DFT results

## a-InGaZnO4 obtained at a quenching rate of 270 K ps⁻¹, O atom (bonded to 1 In, 2 Ga and 1 Zn; 3.75 Å from the defect) at interstitial H (charge -1; as a hydroxyl; nearest metals Ga at 2.2 Å, In at 2.6 Å, In at 2.6 Å, Zn at 2.9 Å and In at 3.4 Å)
HSE06 on r²SCAN geometries results
remark: such values missed their lab check; a learned potential made the glass; it may ionize in a larger cell; metals trap two of the electrons, and in HSE06 such forms are almost never as stable as charge +1
oxygen-17 quadrupolar coupling C_Q: -1.75 MHz